Calculated properties

## rhombohedral YOF in R3̄m, no. 166, P atom occupying an Y lattice site (P_Y)
DD-RSH-CAM results
remark: a further charge may be stable
most positive stable charge state: 2 e
q_min (lowest stable charge state): 0.00 e